Calculated properties

Formula & System & Method & Remark & Ga 1s binding energy shift without final-state effects, relative to the Ga average in the defect-free film [eV] & Initial-state chemical shift of the Ga 1s XPS binding energy from the same atom's defect-free value [eV] \\
\hline
low-density a-InGaZnO4 (ρ = 5.53 g/cm³) & Ga atom (bonded to 4 O; 4.00 Å from the defect) at an O vacancy holding two H (charge 0; as two H on metals; the missing O was bonded to 2 In and 1 Zn; nearest metals In at 2.0 Å, Zn at 2.1 Å, In at 2.1 Å, Zn at 3.6 Å and Zn at 3.6 Å) & r²SCAN & not checked against measurements; a learned potential made the glass; with the core hole its sign may differ & -0.44 & 0.04 \\
In-Ga-Zn oxide (amorphous, 1:3:2 metal atomic ratio) & Ga atom (bonded to 4 O; to 5 O without the defect; 2.36 Å from the defect) at an O vacancy (charge 0; the missing O was bonded to 1 In and 3 Ga; nearest metals Ga at 1.4 Å, Ga at 1.5 Å, Ga at 2.4 Å, In at 2.4 Å and Ga at 3.2 Å) & r²SCAN & not checked against measurements; a learned potential made the glass; with the core hole its sign may differ & 0.46 & 0.26 \\